DFT results

(110) tetragonal Ga4GeSe4 surface (space group I-4) by r²SCAN+rVV10 -> ionization potential 5.8 eV